With r²SCAN+rVV10, we obtain for a polar o-phase (Pca21) HfO₂ (111) film with 4 layers of metal ions and vacuum on both sides (polar axis c, 1×2 cell, with 1 × (O²⁻ added on the positive face and O²⁻ taken off on the negative face) per 90 Å² cell) (remark: not checked against measurements) a surface stress along the cell's 7.11 Å edge (positive if tensile) of 4.23 N/m, a surface stress perpendicular to the cell's 7.11 Å edge (positive if tensile) of 2.88 N/m and a magnitude of the shear surface stress along the cell's 7.11 Å edge of 0.09 N/m.